Calculated properties

When H interstitial in amorphous In-Ga-O (In:Ga = 2:1) is calculated with HISS (remark: a learned potential made the glass; not checked against measurements; some of its traps are shallow in r2SCAN, and may ionise in a larger cell), the standard deviation over sites of the energy as a hydroxyl beside two trapped electrons less that as a hydride (charge -1) is 0.61 eV.